With HSE, we obtain for Ge on Si's site near the interface of pseudomorphic Si0.5Ge0.5 on Si(001) (2.0 Å into the Si from interface 1, at a site bonded to 4 Si, Fermi level at the VBM of Si0.5Ge0.5, against Ge and Si) (remark: one site in one model; not checked against measurements) an E_f (q = 0) of 0.03 eV. With optB88-vdW//rev-vdW-DF2, we obtain for the bond-breaking step that turns adsorbed CH2C(CH)NCCHN into adsorbed CH2C(C)NCCHN plus hydrogen adatom on Co/Si-terminated CoSi2(110) (remark: not checked against measurements) a reaction energy at infinite separation of the adsorbed species of 1.01 eV.